Computed values

W3Se4S2, sheet by DFT-PBEsol => formation energy from the elements -0.7 eV atom⁻¹
HfSiC2 (space group R3m), (11-20) surface, 6.6 Å film by DFT-PBEsol => conduction band minimum below the vacuum level 3.0 eV
HfZrS2Se2 (space group Cm), sheet, 1 layer by DFT (LDA) => valence band maximum below the vacuum level 5.9 eV
KAgSb2S4(100) surface (space group C2), 17.1 Å thick film by PBE+D3 => conduction band minimum below the vacuum level 3.6 eV
Sn2GeSeTe2 (space group P3m1) by DFT-r2SCAN => computed minimum vertical band gap 0.528 eV
GeSi2 (space group P3m1), neutral vacancy on the silicon sublattice (V_Si) (site 8 of 8), 48-atom supercell by LAK => computed width of the largest electronic gap close to E_F 0.380 eV, computed energy of the lowest unoccupied state relative to the highest occupied state 0.000 eV
In3Ga3AsSb5 (space group Cm) by PET-OMat-S (machine-learned potential) => shear modulus (VRH average) 22.55 GPa, polycrystalline Young's modulus (Hill) 57.22 GPa, maximum zone-centre vibrational frequency of the computational cell 208.8 cm-1, mixing enthalpy with respect to Cm Ga6AsSb5 and Cm In6AsSb5 9.591 meV atom⁻¹, ν_VRH 0.269, Vickers hardness predicted by an empirical model 3.405 GPa
Y2TaNbO8 (space group P1) by SevenNet-0 (machine-learned potential) => B_0 151 GPa